Simulation summary

crystal  system  functional  remark  O K-edge absorption onset shift relative to the same atom without the defect [eV]  O K-edge absorption centroid shift relative to the same atom without the defect [eV]
InGaZnO4 with an amorphous structure  O atom (neighbours Ga at 1.89 Å (which has 4 O), Ga at 1.91 Å (4 O), Zn at 2.08 Å (4 O), Zn at 2.14 Å (4 O); 2.8 Å from the defect) at an O vacancy (charge 0; the missing O was bonded to 2 Ga and 1 Zn; nearest metals Ga at 1.3 Å, Zn at 1.9 Å, Ga at 2.5 Å, Ga at 3.1 Å and Zn at 3.4 Å)  r2SCAN with a full core hole  such values missed their lab check; a learned potential made the glass  0.03  -0.19